First-principles data

r2SCAN+rVV10 gives a hexagonal ZrB2(11-20)/orthorhombic Ta3N5(110) stack (remark: this method failed a lab check: work of separation) a separation work of 3.70 J/m².
r2SCAN+rVV10 predicts that Pbam Ru5Si3(110) on Pnma PtSi(101) has a separation work of 4.00 J/m², a d_min (film–substrate) of 2.35 Å and a Φ(film) − Φ(substrate) of -0.388 eV.
r2SCAN+rVV10 gives an α-CdP2(010)/trigonal ZrSe2(0001) stack a separation work of 0.356 J/m², a d_min (film–substrate) of 2.71 Å and an interface dipole Δ of -1.19 eV.
r2SCAN+rVV10 gives a defect chalcopyrite ZnAl2Te4(100)/cubic ZnGa2O4(100) stack a separation work of 1.44 J/m², a d_min (film–substrate) of 1.81 Å and an interface dipole Δ of 0.371 eV.